Simulation summary

Q: What does DFT (PBEsol) give for monoclinic Al2B4PAs5 in Cm?
A: The hole mass (harmonic mean over directions) is 0.336 m_e.

Task: estimate the DFT (PBEsol) result for monoclinic Na2AgAsSeS3 in Cm (remark: doubtful).
Answer: hole mass (harmonic mean over directions) 1.329 m_e

Task: estimate the HSE06 hybrid DFT result for orthorhombic CsKS in Pnma (remark: doubtful).
Answer: hole mass (harmonic mean over directions) 1.838 m_e

Task: estimate the r²SCAN+D4 result for monoclinic C5H5ClIN in P21/m (uniaxial strain ε = -2.25% along [001]).
Answer: hole mass (harmonic mean over directions) 3.428 m_e

Q: What does r2SCAN meta-GGA give for triclinic Mg4ZnS4Se in P1?
A: The hole mass (harmonic mean over directions) is 0.665 m_e.

Task: estimate the r2SCAN meta-GGA result for rhombohedral In2B2Al3P7 in R3m.
Answer: hole mass (harmonic mean over directions) 0.317 m_e

Task: estimate the rMS-RPBEl result for Sr4Al6O12Te in I-43m.
Answer: hole mass (harmonic mean over directions) 4.757 m_e

Q: What does r²SCAN+D3(BJ) give for monoclinic C10H2Br2O2S2 in C2/c?
A: The hole mass (harmonic mean over directions) is 1.851 m_e.